bcc sulphur hexafluoride (#229)
functional: the Bethe-Salpeter equation for an X-ray absorption spectrum (on r2SCAN's bands)
BSE absorption cross-section at the first F K-edge peak: 2.91 Mb

IrPTe (#61)
functional: DFT-r2SCAN
κ_lat along the a axis at room temperature from the phonon Boltzmann equation in r2SCAN: 27.45 W m-1 K-1
lattice thermal conductivity along the b axis at room temperature (BTE, r2SCAN): 29.70 W m-1 K-1
κL,c(300 K) from DFT (r2SCAN) + phonon BTE: 16.97 W m-1 K-1
thermal-conductivity-weighted median phonon mean free path at room temperature from r2SCAN BTE calculations: 119.7 nm
mean κ_lat at room temperature with no phonon–isotope scattering (r2SCAN phonon BTE): 26.58 W m-1 K-1
four-phonon contribution to the total scattering rate of heat-carrying phonons at room temperature (BTE, r2SCAN): 5.0 %

Al₃Ga₂Lu₃O₁₂ garnet
functional: r2SCANh
total magnetic moment per atom: 0.0 Bohr magnetons per atom

Nb₂TiZrO₆N₂ (#2)
functional: Meep, on r2SCAN with the gap of HSE06
flat-lens zone efficiency at λ = 532 nm: 63 %